formula	system	theory	remark	free-electron count per dopant
In-site-doped InSb (F-43m) with 2.3×10²⁰ Si atoms per cm³ (1.56% of that sublattice)	regular array of uncharged dopant atoms, r2SCAN+rVV10-optimized cell of the undoped host, spin-orbit effects omitted	r2SCAN meta-GGA	not checked against measurements	1
BP (F-43m) with Sn on 1.56% of the B sites (6.7×10²⁰ cm⁻³)	periodic array of neutral dopants, at the undoped r2SCAN lattice, no spin-orbit coupling	r2SCAN meta-GGA	not checked against measurements	1